CaRhPtO6 in P312 / DFT-HSE06 / net magnetization: 0.33 μ_B/atom